With r2SCAN+SOC, we obtain for Cs2Ca2P6O18·2H2O in P21/c, #14 a valence-band spin-splitting energy of 0.00 meV, a linear spin-splitting coefficient for holes of 0.00 eV Å, a CB spin splitting of 0.00 meV and a coefficient α of the linear-in-k spin splitting in the conduction band of 0.00 eV Å.